Computed values

| Compound | System | Method | Remark | Result |
|---|---|---|---|---|
| largely disordered TiZn on amorphous ZrO2 | - | r2SCAN meta-GGA | a learned potential made the glass; this method failed its lab check | EWF 3.703 eV |
| NaCl-type InTe(110) contact to monoclinic Cu₂GeSe₃(010) | - | r2SCAN+rVV10 with HSE06 band edges | this method failed a lab check: a barrier's change between two metals on one substrate | n-type Schottky barrier 0.06 eV; p-type Schottky barrier 0.43 eV |
| cubic ZnSe(110)/tetragonal InGaP₂(100) [zincblende (110)] | - | r2SCAN+rVV10 with dielectric-dependent hybrid r2SCAN band edges | not checked against measurements | VBO (ZnSe − InGaP₂) -0.74 eV; CBO (ZnSe − InGaP₂) 0.11 eV |
| F-43m NiMnSb(110) on Fddd TiGe2(111) | - | r2SCAN+rVV10 | - | work of separation 2.23 J/m^2; shortest distance across the interface 2.30 Å; work function difference (NiMnSb minus TiGe₂) 0.08 eV |
| trigonal NiTe₂(0001) contact to tetragonal Zn₃P₂(101) | - | r2SCAN+rVV10 with HSE06 band edges | this method failed a lab check: a barrier's change between two metals on one substrate | n-type Schottky barrier 1.00 eV; p-type Schottky barrier 0.17 eV |
| Co substituting for Ni at the NiSi(101)/Si(111) interface | 1.95×10¹⁴ per cm² | HSE06 hybrid DFT | an idealized interface; the same calculation in r2SCAN failed its lab check | electron Schottky barrier height 0.57 eV; ΦBp 0.59 eV |
| cubic CdS(110)/rhombohedral NaYS₂(101̄4) | - | r2SCAN+rVV10 with HSE06 band edges | - | VBO (CdS − NaYS₂) 0.40 eV; CBO (CdS − NaYS₂) -0.67 eV |
| amorphous SiO2/largely crystalline HfO2 with an oxide layer of 50% Ge and 50% Pm | - | r2SCAN with HSE06's opening | a learned potential made the glass; 4f levels left out | computed band gap Eg of the slab 4.942 eV |
| trigonal AlPO₄(0001)/hexagonal Sc₂O₂S(0001) | - | r2SCAN+rVV10 with HSE06 band edges | - | VBO (AlPO₄ − Sc₂O₂S) -2.82 eV; CBO (AlPO₄ − Sc₂O₂S) 1.78 eV |
| delafossite PtCoO₂(011̄2) deposited on monoclinic Ag₂SiS₃(001) | - | r2SCAN+rVV10 | - | shortest distance across the interface 2.35 Å; interface dipole potential step ΔV 0.09 eV |
| cubic CdS(110)/chalcopyrite CuAlTe₂(110) | - | r2SCAN+rVV10 with dielectric-dependent hybrid r2SCAN band edges | this method missed its lab check | CBO (CdS − CuAlTe₂) -1.37 eV |
| ZrNI/ZrSSe van der Waals heterostructure | - | r2SCAN+rVV10 with HSE06 band edges | this method failed a lab check: barrier for holes | VBO (ZrSSe − ZrNI) -0.919 eV |
| CuAu-I-type MnPt(110) deposited on hexagonal ZnS(101̄0) [4H polytype] | - | r2SCAN+rVV10 | - | shortest distance across the interface 2.48 Å; interface dipole potential step ΔV -0.44 eV |
| P6/mmm YSi2(10-10) on I-42m Ag2ZnSnS4(110) | - | r2SCAN+rVV10 with HSE06 band edges | this method failed a lab check: a barrier's change between two metals on one substrate | n-type Schottky barrier 0.37 eV; p-type Schottky barrier 0.95 eV |
| cubic ScAs(100) deposited on cubic LuRh₂(100) | - | r2SCAN+rVV10 | - | work of separation 2.60 J/m^2; shortest distance across the interface 2.55 Å; work function difference (ScAs minus LuRh₂) -0.06 eV |
| tetragonal CdSnAs₂(110) deposited on chalcopyrite AgGaTe₂(110) | - | r2SCAN+rVV10 | - | work of separation 1.07 J/m^2; minimum film–substrate interatomic distance 2.42 Å; interfacial dipole shift -0.04 eV |
| a-Si₀.₆Nb₀.₄O₂.₂/4H-SiC | - | r2SCAN meta-GGA | a learned potential made the glass | insulator density 2.787 g/cm^3; ion-clamped dielectric constant of the insulator 2.722 |
| InAlP₂(110)–YGa₆ interface | - | r2SCAN with HSE06 band edges | this method failed its lab check | n-type Schottky barrier 1.09 eV; p-type Schottky barrier 1.14 eV |
| Tl(101̄0) contact to 1L-SnSe₂ | - | r2SCAN+rVV10 with HSE06 band edges | this method failed a lab check: a barrier's change between two contacts, against spectra | n-type Schottky barrier 0.057 eV; p-type Schottky barrier 1.378 eV |
| AlP/AlP₀.₅As₀.₅ interface (substrate: GaP(001)) | - | HSE06 with spin–orbit coupling | - | CBO (AlP0.5As0.5 − AlP) 0.056 eV; VBO (AlP − AlP0.5As0.5) -0.408 eV; computed bandgap of AlP 2.204 eV; computed bandgap of AlP0.5As0.5 1.852 eV |
| Ba₀.₅Sr₀.₅Sn₀.₅Ti₀.₅O₃/Bi₀.₅La₀.₅ScO₃ interface (substrate: Ba₀.₅Sr₀.₅Sn₀.₅Ti₀.₅O₃(001)) | - | a dielectric-dependent hybrid with spin–orbit coupling | - | VBO (Ba0.5Sr0.5Sn0.5Ti0.5O3 − Bi0.5La0.5ScO3) -1.135 eV; computed bandgap of Ba₀.₅Sr₀.₅Sn₀.₅Ti₀.₅O₃ 5.092 eV; computed bandgap of Bi0.5La0.5ScO3 3.831 eV |
| cubic SrTl(111) deposited on hexagonal La(0001) | - | r2SCAN+rVV10 | - | work of separation 1.61 J/m^2; shortest distance across the interface 3.13 Å; work function difference (SrTl minus La) 0.17 eV |
| B3 BeTe(110)/tetragonal CdSnP₂(110) | - | r2SCAN+rVV10 with HSE06 band edges | not checked against measurements | VBO (BeTe − CdSnP₂) 0.00 eV; CBO (BeTe − CdSnP₂) 1.19 eV |
| Mg₀.₆₈₇₅Hg₀.₃₁₂₅Se/InP₀.₃₇₅As₀.₆₂₅ interface (substrate: InP(110)) | - | HSE06 with spin–orbit coupling | this method failed a lab check: barrier for electrons | CBO (InP0.375As0.625 − Mg0.6875Hg0.3125Se) -0.172 eV |
| tetragonal AgAlSe₂(101)/chalcopyrite MgGeAs₂(101), lattice match 2 | - | r2SCAN+rVV10 | this method missed its lab check | VBO (AgAlSe₂ − MgGeAs₂) -0.64 eV; CBO (AgAlSe₂ − MgGeAs₂) -0.08 eV |
| film of crystalline V₃Cu on a-HfO₂, with 4.5 O/nm² at the interface | - | r2SCAN meta-GGA | a learned potential made the glass; this method failed its lab check | EWF 4.149 eV |
| Si(100)–ErSi interface, with Sb segregation | - | r2SCAN with HSE06 band edges | this method failed its lab check; 4f levels left out | n-type Schottky barrier 0.40 eV; p-type Schottky barrier 0.72 eV |
| InP(110)–La₂Ni₃ interface | - | r2SCAN meta-GGA | - | interfacial energy per unit area (γ_int) -1.59 J/m^2 |
| cubic PbSe(100)/tetragonal RbN₃(001) | - | r2SCAN+rVV10 with HSE06 band edges | - | VBO (PbSe − RbN₃) 2.65 eV |
| 6H-SiC(0001̄)–Pd₂Ga interface | - | r2SCAN with HSE06 band edges | this method failed its lab check | n-type Schottky barrier 1.03 eV; p-type Schottky barrier 1.88 eV |
| P63/mmc Zn(0001) on Imm2 Cu2SnTe3(010) | - | r2SCAN+rVV10 | - | work of separation 0.54 J/m^2; shortest distance across the interface 2.54 Å; work function difference (Zn minus Cu₂SnTe₃) -0.32 eV |
| orthorhombic InGaN₂(100) [wurtzite (11-20)]/orthorhombic Sr₃P₄(110) | - | r2SCAN+rVV10 with HSE06 band edges | - | VBO (InGaN₂ − Sr₃P₄) -0.65 eV; CBO (InGaN₂ − Sr₃P₄) -0.56 eV |